SmZr$_{2}$N$_{3}$(01-12) (P-3m1), slab: large by RPBE => ΔE_OH* (RPBE) -1.57 eV
OsIrAl$_{3}$ (I4mm) by r²SCAN => formation energy from the elements -0.75 eV/atom